Calculations on Ga3AlSe3S (P3m1) with rMGGAC yield an optical transition energy (median) of 6.161 eV.
Calculations on C4H12Cl2CoN20 (#104) (under 16 GPa pressure) with PET-OMat-S (machine-learned potential) yield a lowest Γ-point phonon frequency excluding acoustic modes (imaginary reported as negative) of 84.26 cm-1.
Calculations on AlB2N2Sb (#156) with DFT-LDA yield a density of states within about 0.2 eV of the Fermi energy of 0.146 states/eV per atom.
Calculations on Cr2Ru (Fd-3m) (at 1.5 GPa) with SCAN yield a density of states within about 0.2 eV of the Fermi energy of 0.725 states/eV per atom.
Calculations on Zr3TiO8 (#65) with HSE06 hybrid DFT yield a formation energy per atom of -3.49 eV per atom.
Calculations on CoAg3 (#221) with AM05 yield a density of states within about 0.2 eV of the Fermi energy of 1.576 states/eV per atom, a polycrystalline shear modulus in the Voigt-Reuss-Hill approximation of 39.16 GPa, a Hill-averaged Young's modulus of 106.7 GPa, an elastic stiffness constant C11 of 153.6 GPa, an elastic stiffness constant C12 of 116.5 GPa and an elastic stiffness constant C44 of 64.25 GPa.
Calculations on SrFe2O6 (#193) (lattice parameters set to SrRu2O6 values) with r2SCANh yield a largest single-site spin moment (m_max) of 3.020 Bohr magnetons.
With Stillinger-Weber (force field), we obtain for HgCd2S2Te (#156) a polycrystalline shear modulus in the Voigt-Reuss-Hill approximation of 25.58 GPa, a Hill-averaged Young's modulus of 66.22 GPa, an elastic stiffness constant C11 of 86.04 GPa, an elastic stiffness constant C12 of 35.90 GPa, an elastic stiffness constant C13 of 35.14 GPa and an elastic stiffness constant C33 of 99.05 GPa.
Calculations on KRbCd2Rh2Cl12 (#5) with HSE06 hybrid DFT yield a calculated minimum direct band gap of 3.655 eV.
With GGA-PBEsol, we obtain for Mn2Pt3Al (P4mm) (on the lattice of Mn2Au3Al) a density of states within about 0.2 eV of the Fermi energy of 0.616 states/eV per atom, a spin polarization ratio near the Fermi energy of 27.52 % and a largest single-site spin moment (m_max) of 3.624 Bohr magnetons.
With r2SCAN meta-GGA, we obtain for CoPdAu2In (#156) (+1% [0001] uniaxial strain) a net spin moment of 0.00 Bohr magnetons per atom.
Calculations on SrSnOSe2 (#19) with CAM-B3LYP yield a calculated band gap of 5.25 eV.